Computed values

compound, symmetry, case, functional, result, experiment
L21 MgNi2Sb (110) surface, -, 8.6 Å thick layer, r²SCAN+rVV10, E_surf 1.02 J m⁻², -
AuAl, "P4/nmm, #129", -, PET-OMAD-S (machine-learned potential), ΔHf -0.42 eV per atom, AuAl (phase not stated): formation enthalpy -77.4 kJ/mol (assumed ordered)